Simulation summary

V2Se (P4/nmm, No. 129) | r2SCAN+rVV10 | volume: 16 Å³ per atom
MgV3O8 (P1, No. 1) | r2SCAN | volume: 11 Å³ per atom